Compound; Symmetry; Case; Method; Remark; Result
monoclinic HSbS2; C2/m, No. 12; (010) plane strained biaxially by +2.4%, remaining dimensions unchanged; r2SCAN+D3(BJ); -; "strain-induced change in total energy 2.862 meV atom⁻¹; average in-plane stress (σ_xx + σ_yy)/2 (tensile > 0) 0.823 GPa"
trigonal RbK3Na2P2; P3m1, No. 156; -; PBEsol; without LO-TO splitting; highest optical phonon frequency at Γ 179 cm-1